DFT results

Calculations on AgRu2Al3In (Amm2) with DFT (r2SCAN) yield a longest distance from Ag to its first shell of neighbours of 3.276 Å.
Calculations on LiCuAlGaSe4 (Ama2, No. 40) with PBEsol+D3(BJ) yield an electron effective mass of 0.11 electron masses.
With DFT (r2SCAN), we obtain for Y3Pd2Al (P4/mmm, No. 123) a formation energy of -0.8 eV per atom.
Calculations on Zr3PtPdNiAl3 (P-62m, No. 189) with LAK yield a density of states within about 0.4 eV of the Fermi level of 0.402 states/eV per atom.
With PET-OMat-S (machine-learned potential), we obtain for Zr8Fe2InGa5 (I4/mmm, No. 139) (remark: doubtful: it relaxed to a cell whose proportions differ from the given one's by over 8%) a lowest optical phonon at the zone centre (negative if imaginary) of 47.82 cm⁻¹.
With hybrid DFT (HSE06), we obtain for Cs5AuO2Te (P4/mmm, No. 123) a calculated band gap of 2.2 eV.
With MACE-MPA-0 (machine-learned potential), we obtain for K2Rb2TeSe (Imma, No. 74) (remark: without LO-TO splitting) a highest zone-center phonon of 129 cm⁻¹.
With DFT (r2SCAN), we obtain for MnRh2TeO8 (P2/m) a lattice constant a of 4.479 Å, a lattice constant b of 6.144 Å, a lattice constant c of 4.587 Å, a density of 6.794 g/cm³, a mean distance to the nearest neighbour of 1.939 Å and a β of the conventional cell of 90.90 °.